1. Ti3Nb2Ge3 in P63/mcm, No. 193, neutral Nb(Ti), 32-atom cell, chemical potentials of the pure elements: PBEsol energy of formation 0.52 eV
2. La5NO2Se4 in C2/m, No. 12: M05 theoretical VBM–CBM gap 3.27 eV
3. BaMg2Ag4Zn in R-3m, No. 166, Au(Ag) (13-fold site), 1 of 16 replaced: r2SCAN ΔE_sub -0.73 eV
4. Mg5Zn(110) slab in P4/mmm, No. 123, film 4.5 angstroms in thickness: rev-vdW-DF2 (remark: doubtful: it includes the strain energy of another functional's geometry) γ_surf 0.76 J/m²
5. Co2PtTe6(11-20) slab in P-31m, No. 162, film 13.4 angstroms in thickness: EV93 E_vac − EF 4.64 eV
6. SnSi5C2Ge4 in P3m1: HSE06 electronic density of states near the Fermi level (within about 0.4 eV) 0.041 states/eV per atom
7. CsRb3Ir2Cl2Br10 in Pmm2, No. 25: r2SCAN electronic density of states near the Fermi level (within about 0.4 eV) 0.535 states/eV per atom, spin polarisation near the Fermi level -53.33 %, largest atomic spin magnetic moment 0.619 Bohr magnetons, E_mix (ref. Cs2IrClBr5 and Rb2IrClBr5, both I4mm) 0.379 meV/atom
8. Pt2NiCu5 in Pbam, No. 55, neutral Cu(Pt), 32-atom cell, chemical potentials of the pure elements: SOGGA (remark: doubtful: it includes the strain energy of another functional's geometry) energy of formation 0.51 eV
9. Zr3VIn2C2 in P3m1, No. 156, P(C) (next to 3 V and 3 Zr), 1 of 8 replaced: r²SCAN+D3(BJ)-ATM (remark: doubtful: the cells may be in different spin or electronic states, so their differences needn't come from the stated change) ΔE_sub -0.64 eV
10. La6Sn2Te3S in P-1, No. 2, K(La) (next to 2 S, 1 Sn and 3 Te), 1 of 18 replaced: PBEsol ΔE_sub 1.30 eV
11. ZnGa2SnN4 in I-4, No. 82, neutral Zn(Sn), 40-atom cell, chemical potentials of the pure elements: LDA (remark: doubtful: it includes the strain energy of another functional's geometry) energy of formation 2.65 eV
12. Ba2CN2BrI in Cm, No. 8, neutral C(Br), supercell size: 28 atoms: r2SCAN total magnetic moment per cell 3 Bohr magnetons, largest atomic spin magnetic moment 2.405 Bohr magnetons
13. Ca3MnGa3Ge2, (10-10)-oriented film, thickness ≈ 12 Å, indices referred to the ordered cell, Mg substituted for the outermost Ca: HSE06 net magnetic moment μ 0.41 μB/atom
14. Sn2TiO4 in P42/mbc, No. 135: HSE06 (remark: doubtful: it includes the strain energy of another functional's geometry) E_f -2.11 eV/atom
15. LiYbCu2P2(10-10) slab in P-3m1, No. 164, film 6.8 angstroms in thickness: r2SCAN γ_surf 1.61 J/m²
16. RbMgSb(100) slab in P4/nmm, No. 129, film 12.1 angstroms in thickness: TM (remark: doubtful: it includes the strain energy of another functional's geometry) γ_surf 0.50 J/m²